Compound  Symmetry  System  Theory  Mean atomic volume [Å³ per atom]
CuPd2Fe  #123  ε_[001] = +0.75%, uniaxial  optPBE-vdW  14.0
Zn2Rh4HfSi  #123  -  SCAN  13.7
SrRa2SeS2  #15  -  r2SCAN  34.7
Gd2BiO2  I4/mmm  +2% biaxial strain in the (001) plane  r2SCAN  21.4
La6Sb3Se2S  #12  -  optB88-vdW  31.6
HfZnAg2Te4  #121  -  PET-MAD-S 1.6 (machine-learned potential)  32.0
GaPdIr2  #123  -  OFR2  14.1
V5Co  Cmmm  -  SevenNet-l3i5 (machine-learned potential)  12.9